PBEsol run on Ga5As4Sb (space group Imm2), (100) surface, 6.1 Å film (remark: doubtful: the gap is so narrow that the bands may be crossed or inverted) finished: theoretical energy gap = 0.14 eV
PBE0@PBE run on orthorhombic Sb₂S₃ (space group Pnma) finished: theoretical energy gap = 2.35 eV; vs experiment: band gap = 1.62 eV
PBE0@PBE run on InAlGa2O6 (space group Cm) finished: theoretical energy gap = 4.69 eV
rSCAN run on hexagonal Be₃La₂As₄ (space group P-6m2) finished: theoretical energy gap = 0.00 eV
SCAN run on CsSi (space group Cmcm), (001) surface, 7.8 Å film finished: theoretical energy gap = 0.40 eV
LAK run on (1 0 0) orthorhombic B₃NP₂ surface (space group Imm2), 6.0 Å thin film finished: theoretical energy gap = 1.46 eV
HSE06 run on EuGe2-type SrGe₂ finished: theoretical energy gap = 0.00 eV
LAK run on monoclinic Ga₄PAs₂Sb (space group Pm) finished: theoretical energy gap = 0.33 eV